DFT results

When the gas-phase dissociative electron attachment e⁻ + nBuOH → nBu + OH⁻ (parent molecule: 1-butanol) is calculated with CCSD(T)//ωB97X-D3(BJ) (remark: not checked against measurements), the minimum energy thermochemically required for the reaction at 0 K is 2.19 eV. When the gas-phase dissociative ionization e⁻ + Hf(MeCp)2Me(OMe) → Hf(MeCp)2Me + OCH3⁺ (rearranged) + 2 e⁻ is calculated with PBE0-D3(BJ)//ωB97X-D3(BJ) (remark: not checked against measurements), the minimum energy thermochemically required for the reaction at 0 K is 11.76 eV.